Simulation summary

formula; space group; case; functional; result
Y3Co2; -; (0001) film, about 12 Å thick, with Er for the outermost Y; DFT (PBEsol); "density of electronic states g(E) within roughly 0.2 eV on either side of the Fermi level 2.001 states/eV per atom; spin polarisation of the electronic states near the Fermi level -67.72 %; largest single-site spin moment (m_max) 2.484 μ_B"
RbMgAs; P4/nmm; -; DFT (PBEsol); average electron effective mass 0.13 m_0
Ba₂CaTaO₆; C2/m; -; WC; density of electronic states g(E) within roughly 0.2 eV on either side of the Fermi level 0.930 states/eV per atom
Pt7Ge; Fm-3m; neutral Ge vacancy, 32-atom cell, Pt-rich; rMS-RPBEl; defect formation energy 0.2 eV
NbMnCoGa; -; slab model of the (110) surface, thickness: approx. 10 Å; DFT (PBEsol); work function 4.6 eV
CaNbBi₂O₈; Cmmm; (0 1 0) surface, 7.1 Å thick film; MACE-MPA-0 (machine-learned potential); surface energy per unit area 0.3 J/m2
Mg₂Sc₆O; Fm3̄m; Ni_Mg, 1 of 8 replaced; DFT (PBEsol); density of electronic states g(E) within roughly 0.4 eV on either side of the Fermi level 1.158 states/eV per atom
Zr₅RuCo₄; P4/mmm; (1 0 1) surface, 9.3 Å thick film; HSE06 hybrid DFT; computed energy gap 0.0 eV
Pb₃SnS₄; C2/m; (0 1 0) surface, 8.3 Å thick film; HSE06 hybrid DFT; computed energy gap 1.8 eV
InGaAlAs₃; P3m1; -; PET-MAD-S 1.6 (machine-learned potential); "elastic tensor component C44 29.63 GPa; Poisson's ratio (Hill) 0.272; theoretical Vickers hardness (Hv, empirical model) 5.035 GPa; polycrystalline P-wave velocity 4.665 km/s; shear sound speed (polycrystalline) 2.611 km/s; Debye characteristic temperature from elastic data 297.2 K"
YHf₂Rh₃; P4/mmm; -; DFT (PBEsol); density of electronic states g(E) within roughly 0.2 eV on either side of the Fermi level 0.794 states/eV per atom
Sc₅Rh₄Sn; P4/mmm; -; DFT (PBEsol); mean atomic volume 17 Å³ per atom